When an O vacancy with added Cl (charge +1; 0.6 Å into the orthorhombic Hf0.5Zr0.5O2 from the interface; nearest its centre are Cl at 0.0 Å, Zr at 2.4 Å and Hf at 2.5 Å) in a stack of o-phase Hf₀.₅Zr₀.₅O₂(100) on an amorphous SiO₂ layer is calculated with PBEsol on HSE06 geometries (remark: atoms' shifts narrowly missed their lab check; one small model of the interface; the alloy is an ordered stand-in), the initial-state Zr 3d binding-energy shift caused by the defect (one atom 3.1 Å from the defect's centre) is 0.22 eV.
When an O vacancy (charge +2; 4.2 Å into the amorphous ZrO2 from the interface; nearest its centre are O at 1.6 Å, O at 1.8 Å and Zr at 2.0 Å) in a stack of amorphous ZrO2 on amorphous Al2O3 is calculated with PBEsol on HSE06 geometries (remark: atoms' shifts narrowly missed their lab check; one small model of the interface; includes a wider rearrangement of the stack; atoms move off their sites), the initial-state Zr 3d binding-energy shift caused by the defect (one atom 3.6 Å from the defect's centre) is 0.34 eV, the initial-state O 1s binding-energy shift caused by the defect (one atom 3.7 Å from the defect's centre, the 3rd highest in value of 3 sorts there) is 0.01 eV, the initial-state O 1s binding-energy shift caused by the defect (one atom 3.7 Å from the defect's centre, the 2nd highest in value of 3 sorts there) is 0.29 eV and the initial-state O 1s binding-energy shift caused by the defect (one atom 3.7 Å from the defect's centre, the highest in value of 3 sorts there) is 0.53 eV.